DFT results

We ran DFT-PBEsol on the (001) surface of Ti2NbPd8 (space group C2/m) (12.0 Å film) and found that its density of states within about 0.2 eV of the Fermi level is 0.606 states/eV per atom.
When the LaRu2NiGa4(10-10) surface (space group R-3m) (3.6 Å film) is calculated with HSE12s, the density of states within about 0.2 eV of the Fermi level is 0.324 states/eV per atom.
When the Sc4RhPt2Zn(10-10) surface (space group R-3m) (4.0 Å film) is calculated with HSE12s, the density of states within about 0.2 eV of the Fermi level is 0.488 states/eV per atom.
We ran hybrid DFT (HSE06) on ScTi3 (space group Pmmn) and found that its density of states within about 0.2 eV of the Fermi level is 0.629 states/eV per atom.